DFT results

PBEsol+DMFT at 600 K, paramagnetic gives BeNiAlO4 [Pnma] (double counting: following, bands: pbesol, kelvin: 600) a gap of the paramagnet by DMFT of 0.0 eV, a paramagnet's largest lasting local moment along one axis by DMFT of 0.99 μB and a largest instantaneous local moment along one axis by DMFT of 1.35 μB.
r2SCAN+DMFT at 600 K, paramagnetic predicts that Ca₃Ti₂O₆ [#12] (double counting: following, bands: r2scan, kelvin: 600) has a gap of the paramagnet by DMFT of 1.5 eV, a paramagnet's largest lasting local moment along one axis by DMFT of 0.96 μB and a largest instantaneous local moment along one axis by DMFT of 1.31 μB.
r2SCAN+DMFT at 600 K, paramagnetic gives Ni2O [Pn-3m] (double counting: following, bands: r2scan, kelvin: 600) a gap of the paramagnet by DMFT of 0.0 eV, a paramagnet's largest lasting local moment along one axis by DMFT of 0.25 μB and a largest instantaneous local moment along one axis by DMFT of 1.00 μB.
r2SCAN+DMFT at 600 K, paramagnetic predicts that HfV(BO₃)₂ [#148] (double counting: following, bands: r2scan, kelvin: 600) has a gap of the paramagnet by DMFT of 3.5 eV, a paramagnet's largest lasting local moment along one axis by DMFT of 2.97 μB and a largest instantaneous local moment along one axis by DMFT of 3.02 μB.
PBEsol+DMFT at 600 K, paramagnetic gives Pr₃CoO₆ [#36] (double counting: following, kelvin: 600) (remark: 4f levels left out; 4f moments left out) a gap of the paramagnet by DMFT of 2.3 eV, a paramagnet's largest lasting local moment along one axis by DMFT of 3.70 μB and a largest instantaneous local moment along one axis by DMFT of 3.70 μB.
PBEsol+DMFT at 600 K, paramagnetic gives LuNiO₂ [#12] (double counting: following, bands: pbesol, kelvin: 600) a gap of the paramagnet by DMFT of 2.1 eV, a paramagnet's largest lasting local moment along one axis by DMFT of 1.02 μB and a largest instantaneous local moment along one axis by DMFT of 1.16 μB.
PBEsol+DMFT at 600 K, paramagnetic gives CaTi₂O₄ [#63] (double counting: following, bands: pbesol, kelvin: 600) a gap of the paramagnet by DMFT of 0.0 eV, a mass enhancement by DMFT of 1.98, an electronic heat capacity coefficient γ by DMFT, per formula unit of 20.4 mJ/(mol K²), a paramagnet's largest lasting local moment along one axis by DMFT of 0.45 μB and a largest instantaneous local moment along one axis by DMFT of 1.33 μB.
PBEsol+DMFT at 600 K, paramagnetic predicts that CoGeS3 [Cc] (double counting: following, bands: pbesol, kelvin: 600) has a gap of the paramagnet by DMFT of 1.8 eV, a paramagnet's largest lasting local moment along one axis by DMFT of 2.73 μB and a largest instantaneous local moment along one axis by DMFT of 2.79 μB.
PBEsol+DMFT at 600 K, paramagnetic gives MnSi₂B₂O₈ [#147] (double counting: following, bands: pbesol, kelvin: 600) a gap of the paramagnet by DMFT of 6.8 eV, a paramagnet's largest lasting local moment along one axis by DMFT of 4.90 μB and a largest instantaneous local moment along one axis by DMFT of 4.91 μB.
PBEsol+DMFT at 600 K, paramagnetic gives Li₂FeO₃ [#15] (double counting: following, bands: pbesol, kelvin: 600) a gap of the paramagnet by DMFT of 0.0 eV, a paramagnet's largest lasting local moment along one axis by DMFT of 3.81 μB and a largest instantaneous local moment along one axis by DMFT of 3.96 μB.
PBEsol+DMFT at 600 K, paramagnetic gives GdRuO3 [Cmcm] (double counting: following, bands: pbesol, kelvin: 600) a gap of the paramagnet by DMFT of 0.0 eV, a paramagnet's largest lasting local moment along one axis by DMFT of 0.86 μB and a largest instantaneous local moment along one axis by DMFT of 1.41 μB.
PBEsol+DMFT at 600 K, paramagnetic predicts that CdCl2-type NiCl₂ [#166] (double counting: following, kelvin: 600) has a gap of the paramagnet by DMFT of 4.7 eV, a paramagnet's largest lasting local moment along one axis by DMFT of 1.90 μB and a largest instantaneous local moment along one axis by DMFT of 1.90 μB. Experiment gives NiCl2 (R-3m) a band gap of 4.7 eV.